Computed values

According to ωB97X-V, the transition state of the gas-phase reaction MoOCl4 + Si(OCH3)(OSiH3)3 → Mo(OSi(OSiH3)3)(CH3O)Cl4 (singlet path; second reactant: a molecular model of a methoxy group; surface modeled: silica) has a Si-O distance (breaking bond) of 1.86 Å, a Si-O Mayer bond order (breaking bond) of 0.65, a Mo-O distance (forming bond) of 2.06 Å, a Mo-O Mayer bond order (forming bond) of 0.49, a Si-O distance (forming bond) of 1.89 Å and a Si-O Mayer bond order (forming bond) of 0.55. At the B3LYP-D4/C-PCM level, the first transition state in the aqueous cleavage of the Si-O bond of Si(CH3)(OH)2-OSiH3 (a cluster model of a low-k organosilicate) by F⁻ (no further explicit waters, etchant at 1 mol/L, associative path; at this point: Si-F forms) shows a Si-O distance (bond to the leaving group) of 1.681 Å, a magnitude of the imaginary frequency of 165 cm-1, a Si-F distance (forming bond) of 2.314 Å and an angle between the forming bond and the bond to the leaving group of 173 degrees. At the B3LYP-D4/C-PCM level, the third transition state in the aqueous cleavage of the Si-O bond of Si(OH)3-OC2H5 (a cluster model of deposited SiO2) by HF (3 further explicit waters, etchant at 1 mol/L, associative path; at this point: Si-O breaks) shows a Si-O distance (bond to the leaving group) of 2.228 Å and a magnitude of the imaginary frequency of 117 cm-1. According to B3LYP-D4/C-PCM, the second transition-state structure for breaking the Si-O bond between SiF₃ and OSi(OH)₃ in a SiO₂ cluster model through acid hydrolysis by H₃O⁺ in aqueous solution (no further explicit waters, etchant at 1 mol/L, associative path; at this point: Si-O breaks and H transfer) has a Si-O distance (bond to the leaving group) of 2.151 Å and a magnitude of the imaginary frequency of 255 cm-1. According to B3LYP-D4/C-PCM, the fourth transition state (TS4) of water attack on the Si-O bond of the SiO₂ model cluster Si(OH)₃-OSi(OSiH₃)₃ in aqueous solution (3 further explicit waters, in pure water, associative path; at this point: Si-O breaks) has a Si-O distance (bond to the leaving group) of 2.265 Å and a magnitude of the imaginary frequency of 131 cm-1. At the B3LYP-D4/C-PCM level, the intermediate in the aqueous cleavage of the Si-O bond of Si(OH)3-OTi(OH)3 (a cluster model of a silicate of Ti) by HF with H3O⁺ (3 further explicit waters, etchant at 1 mol/L, its parts already together, associative path; at this point: adduct) shows a Si-O distance (bond to the leaving group) of 1.775 Å, a Si-F distance (new bond) of 1.724 Å and an angle between the new bond and the bond to the leaving group of 179 degrees. According to B3LYP-D4/C-PCM, the third intermediate along the aqueous HF etching pathway of SiO₂, modeled as Si-O bond cleavage in the SiF₃-OSiH₃ cluster (4 further explicit waters, etchant at 1 mol/L, associative path; at this point: adduct) has a Si-O distance (bond to the leaving group) of 1.893 Å. At the B3LYP-D4/C-PCM level, the second intermediate in the aqueous cleavage of the Si-O bond of Si(OH)-O at a corner of the cube Si8O12, whose other corners bear H (a cluster model of SiO2) by acid hydrolysis with H3O⁺ (3 further explicit waters, etchant at 1 mol/L, associative path; at this point: adduct) shows a Si-O distance (bond to the leaving group) of 1.942 Å. At the B3LYP-D4/C-PCM level, the second transition state in the aqueous cleavage of the Si-O bond of Si(C(CH3)3)(OH)2-OSiH3 (a cluster model of a low-k film or a silane's monolayer) by HF with H3O⁺ (3 further explicit waters, etchant at 1 mol/L, its parts already together, associative path; at this point: H transfer) shows a Si-O distance (bond to the leaving group) of 1.826 Å and a magnitude of the imaginary frequency of 324 cm-1. At the B3LYP-D4/C-PCM level, the first transition state in the aqueous cleavage of the Si-O bond of Si(CH2CH2CF3)(OH)2-OSiH3 (a cluster model of a low-k film or a silane's monolayer) by HF with H3O⁺ (3 further explicit waters, etchant at 1 mol/L, its parts already together, associative path; at this point: Si-F forms and 3 H transfers) shows a Si-O distance (bond to the leaving group) of 1.636 Å, a magnitude of the imaginary frequency of 175 cm-1, a Si-F distance (forming bond) of 2.166 Å and an angle between the forming bond and the bond to the leaving group of 83 degrees. At the B3LYP-D4/C-PCM level, the intermediate in the aqueous cleavage of the Si-O bond of SiF-O at a corner of the prism Si6O9, on the edge between its two triangles, whose other corners bear H (a cluster model of SiO2) by OH⁻ (3 further explicit waters, etchant at 1 mol/L, associative path; at this point: adduct) shows a Si-O distance (bond to the leaving group) of 1.679 Å. At the B3LYP-D4/C-PCM level, the second transition state in the aqueous cleavage of the Si-O bond of Si(CH2CH2CF3)(OH)2-OSiH3 (a cluster model of a low-k film or a silane's monolayer) by OH⁻ (3 further explicit waters, etchant at 1 mol/L, associative path; at this point: Si-O breaks) shows a Si-O distance (bond to the leaving group) of 2.261 Å and a magnitude of the imaginary frequency of 168 cm-1. At the B3LYP-D4/C-PCM level, the fifth transition state in the aqueous cleavage of the Si-O bond of SiF3-OSiH3 (a cluster model of SiO2) by NH2OH (by its O) (3 further explicit waters, etchant at 1 mol/L, associative path; at this point: H transfer) shows a Si-O distance (bond to the leaving group) of 1.815 Å and a magnitude of the imaginary frequency of 303 cm-1. According to ωB97X-D3(BJ), the reactant complex of the gas-phase ligand exchange Ni(acac)2 + SiH3N(CH3)2 → Ni(N(CH3)2)(acac) + SiH3OC(CH3)(CHC(CH3)(O)) (triplet; acac: acetylacetonate) has a Si-O distance (bond that the reaction forms) of 2.95 Å and a Si-O Mayer bond order (bond that the reaction forms) of 0.04. At the B3LYP-D4/C-PCM level, the first transition state in the aqueous cleavage of the Si-O bond of Si(OSiH3)(OH)2-OH (a cluster model of SiO2) by H2F3⁻ (3 further explicit waters, etchant at 1 mol/L, associative path; at this point: Si-F forms and H transfer) shows a Si-O distance (bond to the leaving group) of 1.656 Å, a magnitude of the imaginary frequency of 152 cm-1, a Si-F distance (forming bond) of 2.193 Å and an angle between the forming bond and the bond to the leaving group of 80 degrees. At the B3LYP-D4/C-PCM level, the third saddle point along the neutral hydrolysis path of the Si-O bond of Si(OSiH₃)F₂-OSiH₃ (cluster model for SiO₂) in water (4 further explicit waters, in pure water, associative path; at this point: 2 H transfers) shows a Si-O distance (bond to the leaving group) of 1.842 Å and a magnitude of the imaginary frequency of 538 cm-1. According to B3LYP-D4/C-PCM, the fifth transition state in the aqueous cleavage of the Si-O bond of SiF3-OAl(OH)3⁻ (a cluster model of a silicate of Al) by water (3 further explicit waters, in pure water, associative path; at this point: H transfer) has a Si-O distance (bond to the leaving group) of 1.875 Å and a magnitude of the imaginary frequency of 588 cm-1. According to B3LYP-D4/C-PCM, the third intermediate in the aqueous cleavage of the Si-O bond of SiF3-OGa(OH)2(H2O) (a cluster model of a silicate of Ga) by acid hydrolysis with H3O⁺ (3 further explicit waters, etchant at 1 mol/L, associative path; at this point: adduct) has a Si-O distance (bond to the leaving group) of 1.785 Å. According to B3LYP-D4/C-PCM, the first transition state in the aqueous cleavage of the Si-O bond of Si(NH2)(OH)2-OSiH3 (a cluster model of silicon oxynitride) by HF2⁻ with NH4⁺ (3 further explicit waters, etchant at 1 mol/L, its parts already together, associative path; at this point: Si-F forms) has a Si-O distance (bond to the leaving group) of 1.620 Å, a magnitude of the imaginary frequency of 107 cm-1, a Si-F distance (forming bond) of 2.458 Å and an angle between the forming bond and the bond to the leaving group of 80 degrees. According to B3LYP-D4/C-PCM, the second transition state in the aqueous cleavage of the Si-O bond of Si(CH3)2-O in the ring Si(CH3)2O(SiH2O) (a cluster model of a low-k organosilicate) by acid hydrolysis with H3O⁺ (3 further explicit waters, etchant at 1 mol/L, associative path; at this point: Si-O breaks and H transfer) has a Si-O distance (bond to the leaving group) of 2.011 Å and a magnitude of the imaginary frequency of 485 cm-1. According to B3LYP-D4/C-PCM, the fourth transition state in the aqueous cleavage of the Si-O bond of SiF-O at a corner of the prism Si6O9, on the edge between its two triangles, whose other corners bear H (a cluster model of SiO2) by water (3 further explicit waters, in pure water, associative path; at this point: Si-O breaks) has a Si-O distance (bond to the leaving group) of 2.111 Å and a magnitude of the imaginary frequency of 66 cm-1. At the B3LYP-D4/C-PCM level, INT2 for Si–O bond cleavage in Si(OH)₂F-OSiH₃ (SiO₂ cluster model) by aqueous OH⁻ (6 further explicit waters, etchant at 1 mol/L, associative path; at this point: adduct) shows a Si-O distance (bond to the leaving group) of 1.660 Å. According to ωB97X-D3(BJ), the product complex of the gas-phase ligand exchange Al(CH3CH(CH3)O)(CH3)2 + SiCl(CH3)3 → Al(CH3)2Cl + Si(CH3)3(OCH(CH3)2) (singlet) has a Si-O distance (bond that the reaction forms) of 1.73 Å and a Si-O Mayer bond order (bond that the reaction forms) of 0.83. At the B3LYP-D4/C-PCM level, the first transition state for cleavage of the Si–O bond in the SiO₂ cluster model Si(OH)₃-OSi(OH)₂F by HF₂⁻ in aqueous solution (3 further explicit waters, etchant at 1 mol/L, associative path; at this point: Si-F forms) shows a Si-O distance (bond to the leaving group) of 1.636 Å, a magnitude of the imaginary frequency of 195 cm-1, a Si-F distance (forming bond) of 2.268 Å and an angle between the forming bond and the bond to the leaving group of 84 degrees.